crystal & space group & system & functional & remark & result & experiment \\
\hline
trigonal WSiC$_2$ & P3m1, trigonal & P3m1 ordering, 25% unlike pairs & GGA-PBEsol & - & DOS within ~0.4 eV of E$_F$ 0.360 states/eV per atom; energy relative to the P63mc ordering -97.81 meV atom⁻¹ & - \\
monoclinic PbSnSi$_2$Ge$_4$ & Pm, monoclinic & - & GGA-PBE & - & DOS within ~0.4 eV of E$_F$ 0.095 states/eV per atom & - \\
orthorhombic Ni$_7$Fe$_3$Mn$_2$ & Fmmm, orthorhombic & biaxial ε$_∥$ = -0.5%, (001) plane & GGA-PBEsol & - & DOS within ~0.4 eV of E$_F$ 1.134 states/eV per atom; spin polarisation of the electronic states near the Fermi level -3.99 %; highest spin moment of any atom 2.724 μB; energy difference ΔE with respect to the unstrained lattice 0.694 meV atom⁻¹; average in-plane stress (σ$_{xx}$ + σ$_{yy}$)/2 (tensile > 0) -2.032 GPa & - \\
CsCl-type MnHg & Pm-3m & - & GGA-PBE & - & DOS within ~0.4 eV of E$_F$ 0.608 states/eV per atom; highest spin moment of any atom 3.816 μB & ordered moment = 3.9 μB (for Mn, neutron diffraction) \\
tetragonal NbHf$_3$O$_8$ & I-42m, tetragonal & -1% [001] uniaxial strain & GGA-PBEsol & doubtful: the average over energy may be far from the value at the Fermi level itself, and can even change the other way & DOS within ~0.4 eV of E$_F$ 0.339 states/eV per atom & - \\
Al3B5As8 & Cm & +2% biaxial strain in the (010) plane, other dimensions held & LDA & - & DOS within ~0.4 eV of E$_F$ 0.145 states/eV per atom; energy difference ΔE with respect to the unstrained lattice 9.324 meV atom⁻¹; average in-plane stress (σ$_{xx}$ + σ$_{yy}$)/2 (tensile > 0) 4.161 GPa & - \\
Co2NiPt2CuAl6 & Pmm2 & - & r²SCAN & - & DOS within ~0.4 eV of E$_F$ 0.342 states/eV per atom & - \\
tetragonal Cu$_2$Ca$_3$O$_4$Cl$_2$ & I4/mmm, tetragonal & - & LDA & doubtful & DOS within ~0.4 eV of E$_F$ 0.138 states/eV per atom & - \\
monoclinic Sn$_2$GePb & Pm, monoclinic & - & GGA-PBEsol & - & DOS within ~0.4 eV of E$_F$ 0.201 states/eV per atom & - \\
trigonal Sn$_2$PdAu & P-31m, trigonal & keeping the AuCuSn$_2$ lattice & LDA & doubtful & DOS within ~0.4 eV of E$_F$ 0.404 states/eV per atom & - \\
trigonal HgPb$_2$Se$_3$ & P-3m1, trigonal & - & GGA-PBEsol & - & DOS within ~0.4 eV of E$_F$ 0.597 states/eV per atom & - \\
triclinic Ni$_3$LiNa$_2$O$_6$ & P-1, triclinic & (010) plane strained biaxially by -4.5%, remaining dimensions unchanged & GGA-PBE & - & DOS within ~0.4 eV of E$_F$ 0.291 states/eV per atom; spin polarisation of the electronic states near the Fermi level 93.44 %; highest spin moment of any atom 0.813 μB & - \\